Calculated properties

r2SCAN ΔSCF on r2SCAN+rVV10 geometries predicts that a P atom (bonded to 3 H, and to Al of the surface) of intact adsorbed PH3 on OH-terminated amorphous Al₂O₃ (7.2 OH nm⁻²) (surface coverage 0.90 nm⁻²) (remark: its lab check passed, but had no case like this; one small patch, and a learned potential made the glass; the surface is metastable, as it has a lower form) has a P 2p3/2 binding energy (referenced to the vacuum level of the adsorbate-free surface, calibrated to one measured line) of 137.13 eV.
r2SCAN ΔSCF on r2SCAN+rVV10 geometries gives a P atom (in Cl2OP; bonded to O and 2 Cl, and to Cu of the surface) of reacted POCl3 (split into Cl2OP (on Cu) and Cl (on Cu)) on bare Cu(111) surface (surface coverage 1.14 nm⁻²) (remark: its lab check passed, but had no case like this; other products may be lower) a P 2p3/2 BE (vs. E_F, one-point calibration to experiment) of 131.85 eV.
r2SCAN ΔSCF on r2SCAN+rVV10 geometries gives a P atom (bonded to 3 H, and to Si of the surface) of intact adsorbed PH3 on bare β-Si3N4(0001) (coverage 0.67 per nm²) (remark: its lab check passed, but had no case like this; the surface is metastable, as it has a lower form; at best metastable, as a reacted form is lower) a P 2p3/2 binding energy (referenced to the vacuum level of the adsorbate-free surface, calibrated to one measured line) of 137.58 eV.
HSE06 ΔSCF on r2SCAN+rVV10 geometries predicts that a surface P atom (bonded to H and 3 In; 0.4 Å below the adsorbate-free surface's top heavy atom) beside reacted HCl (split into Cl (on In) and H (on P)) on bare InP(110) (coverage 0.68 per nm²) (remark: its lab check passed, but had no case like this; other products may be lower) has a P 2p3/2 binding energy (referenced to the vacuum level of the adsorbate-free surface, calibrated to one measured line) of 134.23 eV and an E_B(P 2p3/2) − E_B(substrate P 2p3/2) of 0.89 eV.
PBEsol ΔSCF on r2SCAN+rVV10 geometries predicts that a P atom (bonded to 3 O and C) of intact adsorbed BuPO3H2 on dried amorphous SiO2, with strained, exposed Si and 1.4 free OH per nm² (coverage 0.69 per nm²) (remark: its lab check passed, but had no case like this; one small patch, and a learned potential made the glass; the surface is metastable, as it has a lower form; at best metastable, as a reacted form is lower) has a P 2p3/2 binding energy (referenced to the vacuum level of the adsorbate-free surface, calibrated to one measured line) of 140.29 eV.
PBEsol ΔSCF on r2SCAN+rVV10 geometries predicts that a P atom (bonded to 2 Ni and 2 Al of the surface) of reacted PCl3 (split into P (on Al and Ni) and 3 × Cl (on Al and Ni)) on clean NiAl(110) (surface coverage 1.08 nm⁻²) (remark: its lab check passed, but had no case like this; other products may be lower) has a P 2p3/2 BE (vs. E_F, one-point calibration to experiment) of 128.13 eV.
RPBE ΔSCF on r2SCAN+rVV10 geometries gives a P atom (bonded to 3 H, and to Mo of the surface) of intact adsorbed PH3 on Mo(110) surface with a 1/2 ML (2×1) oxygen overlayer in threefold sites (surface coverage 0.89 nm⁻²) (remark: its lab check passed, but had no case like this) a P 2p3/2 BE (vs. E_F, one-point calibration to experiment) of 130.76 eV.